First-principles data

crystal	symmetry	system	method	remark	energy of the pair relative to the two isolated defects [eV]
Ti3Sn12S15P2Se13	Cm, no. 8	closely spaced dopants	SevenNet-l3i5+D3(BJ) (machine-learned potential)	-	0.127
Zn6AgTi7O21	P1, no. 1	closely spaced dopants	PBEsol	-	-0.317
Ir2W2PO9	Cm	far pair	optB88-vdW	doubtful: it includes the strain energy of another functional's geometry	0.741
Mg6W3O14N	Cm, no. 8	closely spaced dopants	HSE06	doubtful: two programs disagree under PBEsol	-2.617
Li18Th9As16Se2	R3m	far pair	PBEsol	doubtful	0.059
In7Al28As12S2Sb21	P1, no. 1	closely spaced dopants	r2SCAN+SOC	doubtful: it includes the strain energy of another functional's geometry	-0.366
Ti17Sn	P6/mmm, no. 191	closely spaced dopants	HSE06	doubtful: it includes the strain energy of another functional's geometry	0.718
Zn15CdS10Te6	Cm	close pair	Stillinger-Weber (force field)	-	-0.003
Gd2Nb2PO7	P1, no. 1	middle dopant pair	PBEsol+U	doubtful: it includes the strain energy of another functional's geometry	-3.501
Zn4In4PO9	Cm, no. 8	well-separated dopants	HSE06	doubtful: it includes the strain energy of another functional's geometry	-0.727
BiSb11Te12	P-3m1, no. 164	middle dopant pair	PET-MAD-S 1.6+D3(BJ) (machine-learned potential)	-	0.004
Ru2Al11Pb	Imm2, no. 44	closely spaced dopants	PET-OMat-S (machine-learned potential)	-	0.075
Bi6As2SbS11	Cm	middle pair	PBEsol	doubtful: the reference from which the result counts may be unsound	-0.870
Ti2Cu2Al11Ga	P1	far pair	HISS	doubtful: it includes the strain energy of another functional's geometry	-0.142
Ta3Re3S11Cl	P1, no. 1	middle dopant pair	rMS-RPBEl	doubtful: it includes the strain energy of another functional's geometry	0.848
V7PbAl4C4	Cm, no. 8	closely spaced dopants	r2SCAN	doubtful: it includes the strain energy of another functional's geometry	-2.926